First-principles data

Al(C$_{2}$H$_{5}$)$_{3}$ on copper-covered, Al-terminated θ-CuAl$_{2}$(001) (Cu coverage 21.9 nm⁻²), slab area 1.46 × 10⁻¹⁴ cm² per cell by rev-vdW-DF2 (remark: the surface itself rearranges; the layer rearranges into a lower form than its reference; an adsorbed state may be short-lived; the layer has a lower arrangement that the search missed; the layer is metastable) -> nearest-neighbour Al_ads–Cu_surf distance 2.40 Å, nearest-neighbour C_ads–Cu_surf distance 2.11 Å, largest Al-C bond length inside the adsorbate 2.18 Å, internal C-C bond length of the adsorbate 1.54 Å
Al(dmap) adsorbed on Cu(111), dmap: 1-dimethylamino-2-propoxide by rev-vdW-DF2 -> nearest-neighbour Al_ads–Cu_surf distance 2.44 Å, d$_{max}$(C-C) within the adsorbate 1.53 Å, Al–O bond distance in the adsorbate 1.75 Å, C–O bond distance in the adsorbate 1.41 Å, Al–N bond distance in the adsorbate 2.12 Å, largest C-N bond length inside the adsorbate 1.49 Å